DFT results

Q: What does r²SCAN+rVV10 give for the reaction S-S + CH3OH → S-OCH3 + H-S of one molecule with one S-S bond in vitreous GeS2 (at one 2.06 Å bond picked as typical, with the attacked S bonded to 1 S and 1 Ge, and the leaving S to 2 S at an angle of 107° to the bond) (remark: this method missed its lab check on reaction energies; a learned potential made the glass)?
A: The ΔG_rxn (25 °C, each gas at 1 bar) is 1.12 eV, the ΔG_rxn (400 °C, each gas at 1 bar) is 1.71 eV and the ΔG_rxn (900 °C, each gas at 1 bar) is 2.44 eV.

Task: estimate the r²SCAN+rVV10 result for the reaction In-O + H2S → In-SH + H-O of one molecule with one In-O bond in vitreous InGaZnO4 (single 2.09 Å bond chosen for low E_TS, 5 O around the attacked In, 1 Zn and 2 In around the leaving O, whose other bonds make 93° and 132° with this one) (remark: this method missed its lab check on reaction energies; a learned potential made the glass; other bonds change too; the search is unsure in glasses with a metal; the molecule falls apart with next to no barrier; includes a lasting rearrangement of the glass).
Answer: ΔG_rxn (25 °C, each gas at 1 bar) 0.59 eV, ΔG_rxn (400 °C, each gas at 1 bar) 1.26 eV and ΔG_rxn (900 °C, each gas at 1 bar) 2.11 eV

Q: What does r²SCAN+rVV10 give for the reaction Ta-O + HBr → Ta-Br + H-O of one molecule with one Ta-O bond in vitreous Ta2O5 (one scissile bond of 1.89 Å selected for a low-lying transition state, with 5 O around the target Ta and 2 Ta around the leaving O, whose other bond is at 160° to it) (remark: this method missed its lab check on reaction energies; a learned potential made the glass; the search is unsure in glasses with a metal; the molecule splits at another bond first; the attacked bond doesn't fully break)?
A: The ΔG_rxn (25 °C, each gas at 1 bar) is 0.79 eV, the ΔG_rxn (400 °C, each gas at 1 bar) is 1.39 eV and the ΔG_rxn (900 °C, each gas at 1 bar) is 2.17 eV.

Task: estimate the r²SCAN+rVV10 result for the reaction Se-Se + H2 → Se-H + H-Se of one molecule with one Se-Se bond in vitreous As2Se3 (representative site, Se–Se bond 2.36 Å, attacked Se bound to 1 Se and 1 As, leaving Se bound to 1 Se and 1 As at 108° to the bond) (remark: this method missed its lab check on reaction energies; a learned potential made the glass).
Answer: ΔG_rxn (25 °C, each gas at 1 bar) 0.55 eV, ΔG_rxn (400 °C, each gas at 1 bar) 0.98 eV and ΔG_rxn (900 °C, each gas at 1 bar) 1.54 eV

Task: estimate the r²SCAN+rVV10 result for the reaction Ge-Ge + H2S → Ge-SH + H-Ge of one molecule with one Ge-Ge bond in amorphous GeSe (at one 2.72 Å bond picked as typical, with the attacked Ge bonded to 2 Se and 1 Ge, and the leaving Ge to 2 Se and 2 Ge at angles of 114°, 115° and 127° to the bond) (remark: this method missed its lab check on reaction energies; a learned potential made the glass; other bonds change too; includes a lasting rearrangement of the glass).
Answer: ΔG_rxn (25 °C, each gas at 1 bar) 1.10 eV, ΔG_rxn (400 °C, each gas at 1 bar) 1.74 eV and ΔG_rxn (900 °C, each gas at 1 bar) 2.55 eV

Task: estimate the r²SCAN+rVV10 result for the reaction In-O + NH3 → In-NH2 + H-O of one molecule with one In-O bond in vitreous In2O3 (for one 2.24 Å bond chosen as representative, with 6 O around the In under attack and 4 In around the leaving O, at 99°, 100° and 103° to the bond) (remark: this method missed its lab check on reaction energies; a learned potential made the glass; other bonds change too; the search is unsure in glasses with a metal; the attacked bond doesn't fully break; includes a lasting rearrangement of the glass).
Answer: ΔG_rxn (25 °C, each gas at 1 bar) 2.27 eV, ΔG_rxn (400 °C, each gas at 1 bar) 2.95 eV and ΔG_rxn (900 °C, each gas at 1 bar) 3.82 eV

Task: estimate the r²SCAN+rVV10 result for the reaction Si-O + NH3 → Si-NH2 + H-O of one molecule with one Si-O bond in vitreous HfSiO4 (single typical site: bond length 1.62 Å, Si under attack with 4 O neighbors, departing O with 2 Si neighbors and a bond angle of 133°) (remark: this method missed its lab check on reaction energies; a learned potential made the glass; other bonds change too; the search is unsure in glasses with a metal; the search may have missed a lower form).
Answer: ΔG_rxn (25 °C, each gas at 1 bar) 0.01 eV, ΔG_rxn (400 °C, each gas at 1 bar) 0.67 eV and ΔG_rxn (900 °C, each gas at 1 bar) 1.51 eV

Q: What does r²SCAN+rVV10 give for the reaction B-O + HCl → B-Cl + H-O of one molecule with one B-O bond in borosilicate glass with a 4:15 molar ratio of boron to silicon (model composition Si30B8O72) (for cleavage of an individual 1.36 Å B–O bond chosen for a low-lying transition state, target B bearing 3 O, departing O shared by 1 B and 1 Si, bridging angle 138°) (remark: this method missed its lab check on reaction energies; the glass is a bond-switching model; the attacked bond doesn't fully break)?
A: The ΔG_rxn (25 °C, each gas at 1 bar) is 0.60 eV, the ΔG_rxn (400 °C, each gas at 1 bar) is 1.19 eV and the ΔG_rxn (900 °C, each gas at 1 bar) is 1.93 eV.

Q: What does r²SCAN+rVV10 give for the reaction Si-O + HBr → Si-Br + H-O of one molecule with one Si-O bond in Si30C10O55H30 model of organosilicate glass (SiCOH) with a methyl-to-silicon ratio of 1:3 (single typical site: bond length 1.61 Å, Si under attack with 4 O neighbors, departing O with 2 Si neighbors and a bond angle of 138°) (remark: this method missed its lab check on reaction energies; the glass is a bond-switching model)?
A: The ΔG_rxn (25 °C, each gas at 1 bar) is 1.86 eV, the ΔG_rxn (400 °C, each gas at 1 bar) is 2.43 eV and the ΔG_rxn (900 °C, each gas at 1 bar) is 3.16 eV.

Task: estimate the r²SCAN+rVV10 result for the reaction Si-H + H2 → Si-H + H2 of one molecule with one Si-H bond in silicon-rich hydrogenated amorphous silicon nitride (SiN:H) with 13% H (modelled as Si52N56H16) (at one 1.49 Å bond picked as typical, with the attacked Si bonded to 1 H, 1 N and 2 Si, and the leaving H to 1 Si) (remark: this method missed its lab check on reaction energies; the glass is a bond-switching model; an exchange, so it measures only a rearrangement of the glass).
Answer: free energy change of the reaction at 25 °C with the by-product evolved as gas and every gaseous species at 1 bar 0.00 eV, free energy change of the reaction at 400 °C with the by-product evolved as gas and every gaseous species at 1 bar 0.00 eV and free energy change of the reaction at 900 °C with the by-product evolved as gas and every gaseous species at 1 bar 0.00 eV

Q: What does r²SCAN+rVV10 give for the reaction Ge-Se + H2O → Ge-OH + H-Se of one molecule with one Ge-Se bond in vitreous GeSe2 (single typical site: bond length 2.36 Å, Ge under attack with 4 Se neighbors, departing Se with 2 Ge neighbors and a bond angle of 95°) (remark: this method missed its lab check on reaction energies; a learned potential made the glass; other bonds change too)?
A: The ΔG_rxn (25 °C, each gas at 1 bar) is 0.72 eV, the ΔG_rxn (400 °C, each gas at 1 bar) is 1.26 eV and the ΔG_rxn (900 °C, each gas at 1 bar) is 1.91 eV.

Task: estimate the r²SCAN+rVV10 result for the reaction Al-O + H2 → Al-H + H-O of one molecule with one Al-O bond in vitreous Al3O3N (single site selected for low E_TS, d(Al–O) = 1.74 Å, attacked Al bonded to 3 O + 1 N, leaving O to 3 Al, ∠Al–O–Al = 117° and 126° from this bond) (remark: this method missed its lab check on reaction energies; a learned potential made the glass; other bonds change too; the search is unsure in glasses with a metal; the attacked bond doesn't fully break).
Answer: ΔG_rxn (25 °C, each gas at 1 bar) 1.63 eV, ΔG_rxn (400 °C, each gas at 1 bar) 2.14 eV and ΔG_rxn (900 °C, each gas at 1 bar) 2.84 eV

Task: estimate the r²SCAN+rVV10 result for the reaction P=O + H2 → P(H)-OH of one molecule with one P=O bond in phosphosilicate glass with one P to eight Si (modelled as Si32P4O74) (at one 1.45 Å bond picked as typical, with the attacked P bonded to O at 1.45, O at 1.57, O at 1.57 and O at 1.58 Å, and the double bond's O to 1 P) (remark: this method missed its lab check on reaction energies; the glass is a bond-switching model).
Answer: ΔG_rxn (25 °C, each gas at 1 bar) 1.38 eV, ΔG_rxn (400 °C, each gas at 1 bar) 1.87 eV and ΔG_rxn (900 °C, each gas at 1 bar) 2.53 eV